| formula | space group | case | functional | result |
|---|---|---|---|---|
| C2N2O6Se2 | C2/c | on the lattice of C2N2O6S2 | HSE06+D3 | calculated smallest direct gap 5.132 eV |
| Mg₂Cd₂S₃Te | No. 160 | - | revM11 | calculated smallest direct gap 6.522 eV |
| Cs₂NiTeO₆ | No. 164 | pressure: 12 GPa | DD-RSH-CAM | calculated smallest direct gap 4.971 eV |
| Ge₂S₃H₂ | No. 148 | under biaxial strain of +0.75% in the (0001) plane | HSE06+D3 | calculated smallest direct gap 3.823 eV; energy relative to the unstrained cell 0.073 meV/atom; mean in-plane stress, positive in tension 0.096 GPa |